First-principles data

compound, symmetry, system, functional, remark, result
Co2 In1 Nb2, P4/mbm, "(101) face, 5.6 Å thick", HISS, doubtful: it includes the strain energy of another functional's geometry, surface energy per unit area 2.17 J/m^2
Co1 Ga4 La2 Ru3, P-4m2, -, vdW-DF3-opt1, -, N(E) within ~0.4 eV of EF 0.743 states/eV per atom
Sb1 Sc1 Se3, P21/m, "2D sheet, 1-layer slab", BEEF-vdW, -, VBM depth below vacuum 5.79 eV
C4 N1 O3 Ti8, R-3m, "neutral missing oxygen atom (v_O), 32-site supercell, all Δμ = 0 relative to the elemental phases", DFT (r2SCAN), -, defect formation enthalpy ΔHf 4.98 eV